DFT results

We ran LAK with a full core hole on r2SCAN geometries on an O atom (neighbours Ga at 1.84 Å (which has 3 O), Zn at 1.86 Å (3 O), Zn at 1.93 Å (4 O); 2.34 Å from the defect) at an O vacancy (charge 0; the missing O was bonded to 2 Ga and 1 Zn; nearest metals Ga at 1.5 Å, Ga at 1.6 Å, Zn at 2.4 Å, Zn at 3.1 Å and Ga at 3.2 Å) in amorphous ternary oxide containing gallium and zinc in a mole ratio of 2 to 1 (remark: such values missed their lab check; a learned potential made the glass) and found that its ΔE_onset (O K-edge XAS, relative to the same atom without the defect) is -0.19 eV and its ΔE_centroid (O K-edge XAS, relative to the same atom without the defect) is -0.02 eV.
When Er on Pb's site in PbZrO3 (Pbam) (on the 4h site with 8 O neighbours at a mean 2.73 Å) is calculated with DD-RSH-CAM (remark: this charge state isn't settled), the closest erbium–oxygen distance, charge state +1 is 2.29 angstrom, the off-center displacement of Er (charge state +1) is 0.11 angstrom, the closest erbium–oxygen distance, charge state -1 is 2.26 angstrom and the off-center displacement of Er (charge state -1) is 0.23 angstrom.
We ran HSE06 on r2SCAN+rVV10 geometries on barium-doped tetragonal ZrO2 (space group P42/nmc) with Ba on 6.25% of its cation sites and compensating vacancies on 3.12% of its O sites (clamped to the polar phase's (111) plane at -2% biaxial strain, in its own lowest orientation, one quasi-random Zr30Ba2O62 cell) (remark: the same calculation in r2SCAN+rVV10 missed its lab check; the tetragonal cell is distorted, and is tetragonal only on average) and found that its energy above the polar Pca2_1 film is -26.6 meV per formula unit.
When a missing sulfur atom with 2 added fluorine atoms near the monolayer-MoS2/amorphous-HfO2 interface (1.5 Å into the monolayer MoS2 from interface 1) is calculated with HISS (remark: one site in one model; the same calculation in HSE06 missed its lab check), the thermodynamic charge transition level ε(0/-1) relative to the valence band maximum of monolayer MoS2 is 1.32 eV.